Calculated properties

- clean α-Al2O3(0001) slab, surface Al atom (bonded to 3 O, and to C of the adsorbate; 0.3 Å above the adsorbate-free surface's top heavy atom) beside intact adsorbed thiophene, coverage 0.73 per nm²: r2SCAN ΔSCF on r2SCAN+rVV10 geometries (remark: its lab check passed, but had no case like this; its calibration, in a metal, may not carry over) Al 2p3/2 core ionization energy (relative to the vacuum level of the surface with no adsorbate, calibrated using one experimental peak) 78.51 eV